Calculated properties

Gd₂(C₂O₄)(HPO₃)₂·4H₂O (No. 2)
functional: r2SCAN meta-GGA
average spin moment per Gd atom including induced moments: 7 μ_B

AgFeF₅ (No. 15)
functional: r2SCAN+U
average spin moment per Ag atom including induced moments: 1 μ_B
average spin moment per Fe atom including induced moments: 5 μ_B